Calculated properties

r2SCAN on HSE06 geometries run on anatase TiO2 (I41/amd), Bi on Ti's site, charge 0, spin 1/2, about D2d symmetry, nucleus: Ti with 6 O at 1.93 to 1.97 Å, 3.17 Å from the atom with the most spin, mean of 4 alike (remark: this charge is never the stable one) finished: nuclear quadrupole coupling constant CQ of ⁴⁷Ti = 15.3 MHz, atomic spin population (Voronoi partitioning) = 0.016 electrons
r2SCAN meta-GGA run on TiSi2 (Cmcm), N trapped at a vacancy of Ti, N next to 3 Si and 1 Ti finished: Bader charge on N = -2.30 e, nitrogen atomic volume V from Bader partitioning = 13.0 Å3